First-principles data

| crystal | space group | case | theory | remark | formation energy with the Fermi level at midgap [eV] |
|---|---|---|---|---|---|
| GaSe | C2/m | P on Se's site, site 4i at 0.34 0 0.32, in the growth that favours it most | r²SCAN+rVV10 with HSE06 band edges | - | 0.72 |
| Ga2Ca3N4 | C2/c | V_Ga center, in the growth that favours it most | r²SCAN with HSE06 band edges | further charges may be stable | 2.47 |
| Rh2O3(II)-type Ga2O3 | - | Cl_O center, site 8d at 0.15 0.39 0.4, in the growth that favours it most | r²SCAN with HSE06 band edges | - | 1.83 |
| α-Mg2GeO4 | - | O_i center, in the growth that favours it most | r²SCAN with HSE06 band edges | - | 2.87 |
| Rh2BaSi9 | C2/c | V_Ba center, in the growth that favours it most | r²SCAN with HSE06 band edges | - | 2.17 |
| AgNa3O2 | Ibam | N_O center, in the growth that favours it most | r²SCAN with HSE06 band edges | - | 3.81 |
| Ag4Rb2S3 | C2/m | Cd_Ag center, site 4i at 0.49 0 0.63, in the growth that favours it most | r²SCAN with HSE06 band edges | - | 0.55 |
| BiMgSr2Sb | Cmc2_1 | Fe_Mg center, in the growth that favours it most | r²SCAN+rVV10 with HSE06 band edges | - | 1.28 |
| CuNdS2 | P2_1/c | N_S center, site 4e at 0.09 0.73 0.5, in the growth that favours it most | r²SCAN with HSE06 band edges | - | 2.67 |
| Hg3MgSe4 | P-43m | Hg_Mg center, in the growth that favours it most | r²SCAN+rVV10 with HSE06 band edges | - | -0.07 |
| ScBiS3 | P2_1/m | Sm_Bi center, in the growth that favours it most | r²SCAN+rVV10 with HSE06 band edges | - | 0.31 |
| CuBi2SbO6 | P2_1/c | Bi_Cu center, in the growth that favours it most | r²SCAN with HSE06 band edges | further charges may be stable | 1.68 |
| Zn2CaAs2 | P-3m1 | La_Ca center, in the growth that favours it most | r²SCAN with HSE06 band edges | - | 0.28 |
| SnZnCuAgTe4 | I-4 | Li_Zn center, in the growth that favours it most | r²SCAN+rVV10 with HSE06 band edges | - | 0.15 |
| Al7GaN8 | Cm | V_Ga center, in the growth that favours it most | r²SCAN with HSE06 band edges | - | 6.58 |
| rock-salt CaSe | Fm-3m | Br on Se's site, in the growth that favours it most | r²SCAN+rVV10 with HSE06 band edges | - | -1.24 |
| Pr4Na5Si4O16F | I-4 | P_Si center, in the growth that favours it most | r²SCAN with HSE06 band edges | - | -0.50 |
| K2ThSeS2 | C2/m | Se vacancy, in the growth that favours it most | r²SCAN+rVV10 with HSE06 band edges | further charges may be stable | 0.37 |
| 4M-YSeF | - | Eu_Y center, site 2e at 0.54 0.25 0.37, in the growth that favours it most | r²SCAN with HSE06 band edges | - | 0.33 |
| tetragonal PtS | - | N_S center, in the growth that favours it most | r²SCAN with HSE06 band edges | - | 3.18 |
| CdSiAsP | I2_12_12_1 | Nb_Si center, in the growth that favours it most | r²SCAN with HSE06 band edges | - | 2.14 |
| Ba2Ca(BO3)2 | C2/m | Ba vacancy, in the growth that favours it most | r²SCAN with HSE06 band edges | further charges may be stable | -0.40 |
| MgCu2SiSeS3 | Cm | H_i center, in the growth that favours it most | r²SCAN with HSE06 band edges | - | 1.90 |
| rhombohedral perovskite AlLaO3 | - | La_i center, in the growth that favours it most | r²SCAN with HSE06 band edges | - | 8.43 |